Simulation summary

| formula | symmetry | system | functional | remark | result |
|---|---|---|---|---|---|
| a shorted capacitor of wurtzite AlN (0001) between MoSi2(110) electrodes | - | 8 cation planes thick, tetragonal MoSi2 strained to fit the film, abrupt single-domain model, planes counted from the interface that the polarization points away from | r2SCAN+rVV10 | not checked against measurements; an electrode reconstructed | PDOS of cation plane 7 at the Fermi level 0.0063 per eV per cation; PDOS of cation plane 8 at the Fermi level 0.021 per eV per cation |
| hydrogen interstitial (H_i) in a-In-Ga-Zn-O with In:Ga:Zn = 2:1:2 | - | - | HISS | a learned potential made the glass; leaves out levels buried in the valence band | standard deviation over sites of the occupied Kohn-Sham level of H, charge -1 0.25 eV |
| alpha-aluminium oxide | No. 167 | C atom occupying an O lattice site (C(O)), charge +3, spin 1/2, about C1 symmetry, nucleus: Al with 5 O at 1.76 to 2.07 Å and 1 C at 2.16 Å, 2.16 Å from the atom with the most spin | DD-PBE0 on HSE06 geometries | the sign means little, as η is near 1 | ²⁷Al CQ 5.71 MHz |
| AlIr | No. 221 | glide on (110) with slip vector 1/2[1-11], ε⊥ = +3% (tension positive), energies as enthalpies at the resulting constant normal stress | r2SCAN | - | magnitude of the slip vector 2.593 angstrom |
| tetragonal lead titanium oxide | - | P atom occupying an O lattice site (P(O)), Wyckoff site 1b, coordination number 1 with Ti ligands, mean distance 1.76 Å, optimal growth conditions for this dopant, elemental-referenced chemical potentials -2.64 eV (P) and -2.69 eV (O) | r2SCAN with HSE06 band edges | not checked against measurements | ΔEf(q = +3) with the Fermi energy at the VBM 1.66 eV; ΔEf(q = +2) with the Fermi energy at the VBM 2.94 eV; ΔEf(q = +1) with the Fermi energy at the VBM 4.54 eV; ΔEf(q = 0) with the Fermi energy at the VBM 5.85 eV; ΔEf(q = -1) with the Fermi energy at the VBM 7.19 eV |
| diamond cubic elemental silicon | No. 227 | Ge-vacancy pair (Ge(Si)–V(Si)), spin magnetic moments of 1 and 0 μB in charge states +1 and 0, respectively | HSE06 + one-dimensional multiphonon theory | the spin is unsure; a lower electronic state was found; near or past the s-wave limit, so it only shows fast capture; such values missed their lab check badly, and real capture can be far faster | hole capture cross section by direct multiphonon emission at 300 K for the defect in charge state 0 2.6e-14 cm²; hole capture cross section by direct multiphonon emission at 150 K for the defect in charge state 0 2e-14 cm²; hole capture cross section by direct multiphonon emission at 450 K for the defect in charge state 0 2.4e-14 cm²; hole capture coefficient Cp at 300 K by direct multiphonon capture, initial charge state 0 4.1e-07 cm³/s; activation energy of the hole capture cross section near 300 K for charge state 0 0.00 eV |
| complex of an O vacancy and 2 substitutional La (replacing 2 neighboring Hf) close to the amorphous HfO2/amorphous In2O3 interface | - | 1.0 Å into the a-HfO2 from interface 1 | HSE06 | one site in one model | net spin moment, q = +2 0.00 Bohr magnetons |
| α-quartz SiO2(0001) with 9.7 geminal silanols per nm² | - | band of the O-H stretch of hydrogen-bonded OH bonded to Si (the higher in wavenumber of 2 such; 7 modes per cell), 1.4 nm² surface cell | r2SCAN+rVV10 | such values missed their lab check in r2SCAN+rVV10; rough for a hydrogen-bonded group | anharmonic wavenumber estimated from a Morse potential 3344 1/cm |
| Σ9 (111)/(-1-15)[1-10] asymmetric tilt grain boundary in CsCl-type RhAl | - | - | RPBE | not checked against measurements | γGB 1.472 J m⁻² |
| cubic gallium(III) arsenide | - | O-vacancy pair (O(As)–V(Ga)), charge 0, spin 1, about Cs symmetry, nucleus: As with 4 Ga at 2.45 to 2.49 Å, 6.77 Å from the atom with the most spin, mean of 2 alike | DD-PBE0 on HSE06 geometries | the isotropic part lacks core polarization | ⁷⁵As isotropic hyperfine coupling constant a_iso 11.0 MHz; axial component T of the As-75 hyperfine tensor (A∥ = a_iso + 2T) 5.25 MHz |
| ZrO2 with the monoclinic P21/c structure, La acceptors on 12.5% of the cation sublattice, O-site vacancies (3.12%) providing charge compensation | - | in-plane lattice fixed to the polar phase's (111) plane at +2% biaxial strain, most stable orientation of this phase, one Zr28La4O62 special quasirandom structure | LDA | not checked against measurements | εr^S (static, mean) 22.1; out-of-plane static permittivity at fixed strain, long axis about 55° and twofold axis about 55° from the film normal, with the normal inside the obtuse monoclinic angle 22.0; mean optical dielectric constant 5.34; lowest principal low-frequency permittivity at constant strain, electronic plus ionic 20.2; median principal value of the static relative permittivity tensor, constant strain 22.2; maximum principal static dielectric constant, strain-clamped 23.9 |
| Ir | Fm-3m | Br migration by the interstitial mechanism | r2SCAN + harmonic transition-state theory | not checked against measurements; the small cell strains the interstitial, raising its energy; the small cell strains the saddle, raising its energy; most of the impurity would be trapped at vacancies, so a measured diffusivity would be lower | log10 diffusivity (m²/s, T = 100 °C) -24.0; log10 diffusivity (m²/s, T = 400 °C) -15.9; log10 diffusivity (m²/s, T = 800 °C) -12.2; activation energy for diffusion from the Arrhenius slope at 400 °C 1.34 eV; log10 of the diffusion pre-exponential factor D0 (m²/s) at 400 °C -5.9 |
| (0001) face of ruthenium with 25% of its hcp hollows filled by oxygen in a 2×2 superstructure | - | C atom (bonded to 3 H and Al; one of 2 alike) of intact adsorbed AlMe2(OiPr), adsorbed at a surface density of 0.99 × 10¹⁴ per cm² | r2SCAN on r2SCAN+rVV10 geometries | - | initial-state Bader charge of C (no core hole) -0.70 e; C Bader charge (core-hole state, incl. hole charge) -1.36 e; Bader electrons gained by the adsorbate upon core-hole creation (overestimates the charge transfer) 0.27 |
| the reaction CH3CH2OH* + Cl* → CH3CH2O* + HCl* on Rh(111) | - | - | harmonic transition-state theory on optB88-vdW//rev-vdW-DF2 | the same calculation in rev-vdW-DF2 missed its lab check on barriers; a lower path, on which other bonds change too, may exist | lg(kf/s⁻¹) at 200 °C, site-normalised, unit coverages -1.6; lg(kf/s⁻¹) at 300 °C, site-normalised, unit coverages 1.2; lg(kf/s⁻¹) at 400 °C, site-normalised, unit coverages 3.1; log10 of the backward rate constant in site⁻¹ s⁻¹ at 300 °C and unit coverages 9.8 |
| amorphous 3:1:2 indium-gallium-zinc oxide | - | In atom (bonded to 5 O at 2.10 to 2.23 Å), defect-free, melt-quenched sample 2 | HSE06 on r2SCAN geometries | such values missed their lab check, which had only other elements; a learned potential made the glass | C_Q(¹¹⁵In) -181 MHz |
| Cu⁻ formation via the gas-phase ion-pair process Cu(CO) + e → Cu⁻ + CO⁺ + e | - | - | r2SCAN-D4//ωB97X-D3(BJ) | not checked against measurements | thermochemical threshold Eth(0 K) 13.54 eV |
| a-TiO2 with a surface OH coverage of 4.1 per nm² | - | HfCl4 adsorbed on a full inhibitor layer of bis(dimethylamino)dimethylsilane (bound by SiMe2(NMe2)2 + H* → SiC4H12N* + C2H7N; 2.0 per nm²), less one molecule per cell,, surface cell area 1.46 nm² | HSE06-D3(BJ)//r2SCAN+rVV10 | not checked against measurements; includes a rearrangement of the surface; one patch of a glass that a learned potential made | ΔE_ads for the molecularly adsorbed state (negative = stable) -2.05 eV |
| rock-salt ZrN | Fm-3m | - | r2SCAN | not checked against measurements | Sharvin conductance per unit area through the (001) plane 1.06 ×10¹⁵ S/m²; Sharvin conductance per unit area through the (110) plane 1.14 ×10¹⁵ S/m²; Sharvin conductance per unit area through the (111) plane 1.17 ×10¹⁵ S/m²; average Sharvin conductance per unit area over all plane orientations 1.12 ×10¹⁵ S/m² |
| Ti(N(CH3)2)2Cl2* + Al(CH3)2* → Ti(N(CH3)2)2Cl* + Al(CH3)2Cl* on the Al-terminated γ-TiAl(110) surface | - | - | RPBE//rev-vdW-DF2 | this method puts whole depositions too far uphill | reaction energy at infinite separation of the adsorbed species -0.34 eV |
| H2O2 + GeH2(OH)(SiH3) reaction yielding H2O + GeH2(OH)(OSiH3) in water | - | 1 molar in pure water, molecules treated as undissociated, explicit solvent omitted | ωB97M-V/SMD//B3LYP-D4 | checked against only a few measurements | Gibbs free energy of reaction at 25 °C -450.9 kJ/mol; ΔE_rxn (electronic) -467.2 kJ/mol |
| Rh4Ba3Ge16 | No. 139 | r²SCAN geometry | LAK + Boltzmann transport with a constant mean free path | the same calculation in r2SCAN missed its lab check | effective carrier density derived from the magnitude of the averaged Hall coefficient at 295 K 6.81 ×10²² cm⁻³; carrier Hall mobility normalised to a mean free path of 1 nm at 295 K 0.427 cm2/V·s |
| SiF4 adsorbed on Si0.5Ge0.5(100)-(2×1), with one H on each dimer atom | - | coverage 0.82 per nm², intact | r2SCAN+rVV10 | not checked against measurements; one random arrangement of the alloy | adsorption energy, negative when adsorption is favourable -0.26 eV |
| two-atom system of uncharged Xe and Ir in free space | - | lowest-lying state found, measured from the free-atom dissociation limit | scalar-relativistic Hartree-Fock | not checked against measurements; lacks spin-orbit coupling, which matters here | E_int at R = 1.2 Å 145.3 eV; E_int at R = 1.3 Å 95.84 eV; E_int at R = 1.4 Å 63.24 eV; E_int at R = 1.5 Å 42.15 eV; E_int at R = 1.6 Å 28.35 eV; E_int at R = 1.8 Å 12.90 eV |
| AlCl3 adsorbed on the (110) facet of Al3Ta with Al as the terminating layer | - | - | optB88-vdW//rev-vdW-DF2 | the same calculation in rev-vdW-DF2 missed its lab check | surface binding energy of the adsorbate, Eb (negative if bound) -2.30 eV; formation energy referenced to solid Al and gas-phase HCl and H2 -5.59 eV |
| tetragonal BaTiO3 | P4mm | Na on Ti's site, in the growth that favours it most, with chemical potentials relative to the elements of -1.91 eV for Na and -8.88 eV for Ti | r2SCAN with HSE06 band edges | the perfect host is probably unstable at 0 K; not checked against measurements | ΔEf(q = -3) with the Fermi energy at the VBM 5.05 eV; defect formation energy with EF halfway between the VBM and CBM 0.09 eV |
| perovskite-phase SrTiO3 with Cd occupying 1 of the Sr sites in 8 formula units | - | stress-free, space group C2, pseudocubic axes a ≤ b ≤ c, single domain at 0 K and fixed strain | r2SCAN+rVV10 with PBEsol's Born charges and ε∞ | this method missed its lab check; a very soft mode makes the permittivity uncertain along one axis; functionals disagree on whether it's polar; the cell is polar, so this may be a frozen ferroelectric's response; omits the quantum motion that keeps real SrTiO3 non-polar | lowest principal static dielectric constant 188; intermediate principal static dielectric constant 345; static relative permittivity εr (maximum principal value) 630 |
| borosilicate glass (4 B : 15 Si) with a single Li interstitial | - | cell average, taking the minimum-energy configuration from each cell | r2SCAN+rVV10 on r2SCAN geometries | not checked against measurements; the glass is a bond-switching model; charge or spin leaves the guest in some cells | (+/0) thermodynamic transition level above the valence band edge 5.32 eV |
| the gas-phase dissociation Sb(CF3)3 → Sb(CF3)2 + CF3 | - | - | B2GP-PLYP-D3(BJ)//ωB97X-D3(BJ) | not checked against measurements | BDE(0 K) 2.24 eV |
| rhombohedral LaAlO3 | R-3c | Cu migration by the interstitial mechanism, path: the lowest for long-range travel, charge +1 | r2SCAN | rough, as the host's stress is far from linear; a rival form or path lies close; an unconfirmed saddle; it may have changed its form; not checked against measurements | diffusion barrier for the most favourable orientation under uniaxial [100] loading, strain -1% 1.171 eV; diffusion barrier for the most favourable orientation under uniaxial [100] loading, strain +1% 1.174 eV |
| thermally activated (plasma-free) ALD of NbSi2 on NbSi2(10-12) with Si termination, exposures in the order NbF5, Si2Cl6, H2 | - | doses: 10 Pa for 2 s then 100 Pa for 10 s then 100 Pa for 10 s, with 5 s purges | a mean-field microkinetic model on RPBE//rev-vdW-DF2 (worse than guessing on published processes) | this model missed its lab check; saturation is unsure, as dense layers rebuild the surface; no growth of NbSi2; that may be false, as this functional puts deposition too far uphill | net GPC (Nb, 100 °C) 0.00 atoms/nm²; net GPC (Si, 100 °C) 0.00 atoms/nm²; net GPC (Nb, 200 °C) 0.00 atoms/nm²; net GPC (Si, 200 °C) 0.00 atoms/nm²; net GPC (Nb, 300 °C) 0.00 atoms/nm²; net GPC (Si, 300 °C) 0.00 atoms/nm² |
| reaction Mn(OAc)(g) + e⁻ → Mn⁺(g) + OAc(g) + 2e⁻ | - | - | B2GP-PLYP-D3(BJ)//ωB97X-D3(BJ) | not checked against measurements | thermochemical threshold Eth(0 K) 10.99 eV |
| Cu2O(100) with 5.6 bridging OH/nm² (model of native copper oxide) | - | reaction O-H* + Ru(tmm)(CO)3 → O-Ru(CO)3(tmm·H)* (Ru(tmm)(CO)3 = tricarbonyl(trimethylenemethane)ruthenium) at a full inhibitor layer of acetylacetone (enol) (bound by Hacac + OH* → C5H7O2* + H2O; 2.8 per nm²), in-plane cell area 1.43 nm², pressure of the gas 10 Pa | transition-state theory on HSE06-D3(BJ)//r2SCAN+rVV10 | not checked against measurements; a higher saddle may lie on the way; from a constrained structure, not a true saddle; the product can fall back, so it assumes a further step that takes 1 s; the true top may be higher; with estimated vibrations | log₁₀ of the net reaction rate per surface site (s⁻¹) at 150 °C, side reactions ignored -40.6; log₁₀ of the net reaction rate per surface site (s⁻¹) at 250 °C, side reactions ignored -35.5; log₁₀ of the net reaction rate per surface site (s⁻¹) at 350 °C, side reactions ignored -32.0 |